First-principles data

[rev-vdW-DF2] solid Lu(C8H17N2)3 (C8H17N2 has SMILES CC[N-]C(C)=NC(C)(C)C), molecular crystal, P21/c symmetry, primitive-cell Z = 4, hypothetical structure with the Gd analogue as template: average lutetium–nitrogen bond length = 2.313 Å, shortest nonbonded H...H distance between molecules = 2.05 Å, smallest intermolecular C–H separation = 2.77 Å, smallest intermolecular N–H separation = 2.82 Å